Calculated properties

compound & symmetry & case & functional & remark & result \\
\hline
bare Cu(111) surface & - & reaction HfCp(NMe2)3 → Hf(C5H5)(NMe2)2* + NMe2* (HfCp(NMe2)3 = (cyclopentadienyl)tris(dimethylamido)hafnium) at a full inhibitor layer of CF3COOH (bound by CF3COOH → C2O2F3* + ½ H2; 6.1 per nm²), 1.48 nm² cell, gas at 10 Pa & transition-state theory on optB88-vdW//r2SCAN+rVV10 & not checked against measurements; a lower path may exist; from a constrained structure, not a true saddle; the adsorbed precursor is ionized, so this holds only at about one per cell; the inhibitors move aside, over an unknown barrier; with estimated vibrations & log10 of the surface reaction rate constant relative to the adsorbed state, k in s⁻¹, T = 250 °C -48.7 \\
a-InGaZnO$_{4}$ (low density, 5.53 g/cc) & - & O atom (bonded to 3 In at 2.03 to 2.19 Å), defect-free, quenched sample 4 & DFT-r2SCAN & such values missed their lab check; a learned potential made the glass & ¹⁷O quadrupolar coupling constant C_Q -2.83 MHz; EFG asymmetry parameter η 0.46 \\
amorphous mixed oxide of indium, gallium and zinc in the atomic proportions 3:1:1 & - & Zn atom (bonded to 4 O; 3.83 Å from the defect) at interstitial H (charge +1; as a hydroxyl; nearest metals In at 2.6 Å, In at 2.6 Å, In at 3.0 Å, Ga at 3.2 Å and In at 3.8 Å) & DFT-r2SCAN & such values missed their lab check; a learned potential made the glass & ⁶⁷Zn quadrupolar coupling constant C_Q 32.4 MHz; EFG asymmetry parameter η 0.42 \\
H at an interstitial site in a-Ga$_{2}$O$_{3}$ & - & 180-atom sample no. 1 & r2SCAN + transition-state theory & a learned potential made the glass; the activation energy is too high, to judge by measurements & common logarithm of the defect's effective diffusion coefficient in cm² s⁻¹, 100 °C, E$_{F}$ = E$_{C}$, trapping at charge -1 included -18.4; common logarithm of the defect's effective diffusion coefficient in cm² s⁻¹, 200 °C, E$_{F}$ = E$_{C}$, trapping at charge -1 included -14.6; common logarithm of the defect's effective diffusion coefficient in cm² s⁻¹, 300 °C, E$_{F}$ = E$_{C}$, trapping at charge -1 included -12.2; common logarithm of the defect's effective diffusion coefficient in cm² s⁻¹, 400 °C, E$_{F}$ = E$_{C}$, trapping at charge -1 included -10.5 \\
gas-phase reaction Ga(acac)3 + HF → GaF(acac)2 + Hacac & - & acac: acetylacetonato & r2SCAN-D4//PBE0-D3(BJ) & not checked against measurements & reaction enthalpy ΔH$_{r}$ at T = 298 K 17.0 kJ/mol \\
monoclinic HfO2 & P21/c & Ir on Hf's site, net spin 3 μB at charge +2 and 2 μB at charge +1, in a metastable form at charge +1 & DFT-r2SCAN & the spin is unsure; the host also self-traps holes; such barriers missed their lab check, and real ones can be far lower & classical hole-capture energy barrier from the crossing of the configuration-coordinate curves, initial charge +1 0.02 eV; non-radiative hole-capture barrier by Marcus theory, starting from charge state +1 0.02 eV \\
O/ML-MoS$_{2}$ at 11.5 O per nm² & - & reaction 1/2 O2(g) → O(surface), 1.40 nm² cell & HSE06//r2SCAN+rVV10 & not checked against measurements; a rebuilt layer, which a real surface needn't reach & mean energy of reaction for building up this coverage from zero -0.98 eV; mean reaction energy between 8.6 nm⁻² and this coverage -1.02 eV \\
W(CO)6 adsorbed on hydroxylated α-Al2O3(0001), with 15.3 bridging OH per nm² & - & coverage 0.73 per nm², intact & r2SCAN+rVV10 & - & deformation energy of the substrate 0.01 eV; E$_{def}$(adsorbate) 0.01 eV; adsorbate-surface interaction energy E$_{int}$ at the adsorbed geometry -0.48 eV; E$_{ads}$,nl (nonlocal dispersion part of the adsorption energy) -0.31 eV \\
w-aluminium nitride & - & interstitial Li atom (Li$_{\mathrm{i}}$), charge +1, no free-carrier scattering, 1e20 defects/cm³, averaged over directions & HSE06 (partly with r2SCAN force constants) + T-matrix and Boltzmann transport & the same calculation in r2SCAN missed its lab check on dopants that give free carriers; the defect's scattering is probably a little low & lattice thermal conductivity at 300 K with defect scattering from force-constant changes only (defect mass neglected) 253 W m-1 K-1 \\
the reaction NH2* → NH* + H* on Ru(10-15) & - & - & RPBE//rev-vdW-DF2 & not checked against measurements & reaction energy relative to isolated adsorbed species, without coadsorbate interactions 0.10 eV \\
an isolated pair of neutral Pd and Ag atoms & - & lowest electronic state found, head-on collision, by centre-of-mass energy & scalar-relativistic ωB97M-V & not checked against measurements & distance of closest approach at 1000 eV 0.702 Å; distance of closest approach at 3000 eV 0.505 Å \\
amorphous mixed oxide of indium, gallium and zinc in the atomic proportions 4:1:1 & - & In atom (bonded to 6 O; 3.63 Å from the defect) at interstitial H (charge -1; as H on metal; nearest metals In at 1.9 Å, In at 2.2 Å, In at 2.5 Å, In at 2.6 Å and Zn at 3.2 Å) & DFT-r2SCAN & such values missed their lab check, which had only other elements; a learned potential made the glass; usually not the lowest form at this charge; includes a lasting rearrangement of the glass & ¹¹⁵In nuclear quadrupole coupling constant (C_Q) 195 MHz; EFG asymmetry parameter η 0.68 \\